Computed values

| Crystal | Case | Theory | Deformation energy of the surface [eV] | Deformation energy of the adsorbate [eV] | Interaction energy of the deformed adsorbate and surface [eV] | Nonlocal dispersion term of the adsorption energy [eV] | Zero-point energy change on adsorption [eV] | Highest harmonic wavenumber of the adsorbate [cm-1] |
|---|---|---|---|---|---|---|---|---|
| CH4 adsorbed on bare RuAl(110) | coverage 1.00 per nm², intact | r²SCAN+rVV10 | 0.02 | 0.02 | -0.30 | -0.14 | 0.01 | 3154 |